DFT results

trigonal Zn6S5Se (P31m), neutral selenium-on-sulfur antisite (Se_S) (site 1 of 2), 36-atom cell, from the pure elements
functional: PBEsol+D3
remark: doubtful: it includes the strain energy of another functional's geometry
energy of formation: 0.54 eV

H2P2ZrO6 (P-3), sheet, 2 layers
functional: HISS
calculated band gap Eg: 7.41 eV

triclinic BaCu2Sb2Se6 (P-1)
functional: PET-OMat-S (machine-learned potential)
volume per atom: 32.5 Å³/atom

Ca3CuIn3Si2 (P31m), neutral Si vacancy, 27-atom cell
functional: r²SCAN
N(E) within ~0.4 eV of EF: 0.266 states/eV per atom